Q: What does r²SCAN+rVV10 give for a full inhibitor layer of acetic acid (bound by AcOH → C2H3O* + O* + ½ H2) on bare Mo(110) (1.54 nm² cell, 3.9 molecules per nm²) (remark: the first product reacted further)?
A: The mean interatomic distance of the C-Mo bonds to the surface is 2.27 angstrom, the mean interatomic distance of the O-Mo bonds to the surface is 2.21 angstrom, the mean qB of the largest adsorbed fragment of each molecule is -1.07 e and the Δμ per cell vs. the uninhibited surface (positive for positive end outward) is 0.65 e Å.